Calculated properties

VZrAs2 in P63mc, fixed ZrTiAs2 cell by PBEsol+SOC -> density of states N(E) averaged over approximately E_F ± 0.2 eV 0.951 states/eV per atom, maximum spin magnetic moment on a single atom 1.469 μB, magnitude of the largest atomic orbital magnetic moment 0.059 μB
Hf2Zr3In in P4/mmm by LDA -> density of states N(E) averaged over approximately E_F ± 0.2 eV 1.288 states/eV per atom
RuAg in Pm-3m by GW (G0W0@PBEsol) -> density of states N(E) averaged over approximately E_F ± 0.2 eV 1.407 states/eV per atom, Fermi-surface average of v_F 3.630 10⁵ m/s
MgPt2Cd in I4/mmm by PBEsol -> density of states N(E) averaged over approximately E_F ± 0.2 eV 0.268 states/eV per atom, Fermi-surface average of v_F 10.14 10⁵ m/s, G_Hill 63.03 GPa, E_Hill 166.5 GPa, elastic stiffness constant C11 215.1 GPa, elastic stiffness constant C12 116.0 GPa